First-principles data

| Formula | Symmetry | Functional | Reflectance at a wavelength of 450 nm [%] | Reflectance at a wavelength of 550 nm [%] | Reflectance at a wavelength of 633 nm [%] | Reflectance at a wavelength of 650 nm [%] |
|---|---|---|---|---|---|---|
| orthorhombic barium palladium arsenide (Ba$_{3}$Pd$_{2}$As$_{2}$) | #71 | r2SCAN+rVV10 | 37 | 40 | 40 | 38 |
| monoclinic thulium molybdenum silicide (Tm$_{2}$Mo$_{3}$Si$_{4}$) | #14 | r²SCAN | 48 | 48 | 49 | 49 |
| monoclinic calcium zinc silicide (CaZn$_{3}$Si$_{2}$) | #12 | r²SCAN | 56 | 54 | 53 | 53 |
| tetragonal intermetallic Pt$_{2}$NiAl | #123 | r²SCAN | 61 | 65 | 64 | 63 |
| tetragonal intermetallic NiRhSn$_{4}$ | #123 | r²SCAN | 53 | 59 | 55 | 55 |
| tetragonal hafnium palladium antimonide (HfPd$_{9}$Sb$_{2}$) | #123 | r²SCAN | 56 | 61 | 58 | 57 |
| tetragonal intermetallic PtZnGa | #131 | r²SCAN | 63 | 78 | 80 | 80 |
| boron carbide (B$_{13}$C$_{2}$) | - | r²SCAN | 14 | 9 | 18 | 20 |
| orthorhombic intermetallic Sr$_{2}$Ag$_{4}$In$_{3}$ | #64 | r²SCAN | 64 | 70 | 73 | 73 |
| orthorhombic intermetallic Ba$_{2}$IrCu | #38 | r²SCAN | 49 | 44 | 40 | 40 |
| cubic intermetallic Y$_{4}$PtIn | #216 | r²SCAN | 56 | 55 | 48 | 48 |
| tetragonal intermetallic Mg$_{8}$Bi | #139 | r²SCAN | 82 | 81 | 82 | 83 |
| tetragonal barium iridium platinum antimonide (Ba$_{2}$Ir$_{3}$PtSb$_{4}$) | #115 | r²SCAN | 36 | 42 | 46 | 49 |
| orthorhombic intermetallic Ba$_{2}$RhPdIn$_{6}$ | #71 | r²SCAN | 57 | 61 | 63 | 62 |
| AgSe4 | P21/c | r2SCAN+rVV10 | 42 | 54 | 58 | 58 |
| Ce-Cu-Zn compound CeCu2Zn3 | P6/mmm, No. 191 | r²SCAN | 44 | 62 | 67 | 67 |
| orthorhombic barium lanthanum telluride (BaLa$_{2}$Te$_{3}$) | #71 | r2SCAN+rVV10 | 18 | 9 | 15 | 18 |
| orthorhombic calcium rhodium germanide (Ca$_{3}$Rh$_{4}$Ge$_{4}$) | #71 | r²SCAN | 54 | 56 | 58 | 58 |
| rhombohedral Y$_{8}$As$_{3}$Te$_{4}$Se | #166 | r2SCAN+rVV10 | 25 | 23 | 19 | 19 |
| Ta3SiC | Cmcm | r²SCAN | 50 | 50 | 56 | 57 |
| Y2Rh3CuSi4 | P-4m2 | r²SCAN | 41 | 47 | 56 | 58 |
| orthorhombic yttrium nickel antimonide (Y$_{6}$Ni$_{2}$Sb) | #71 | r²SCAN | 48 | 47 | 50 | 51 |
| orthorhombic intermetallic Cu$_{11}$Ga$_{3}$ | #38 | r²SCAN | 48 | 71 | 85 | 86 |
| tetragonal intermetallic ScMg$_{2}$Hf | #99 | r²SCAN | 64 | 60 | 60 | 60 |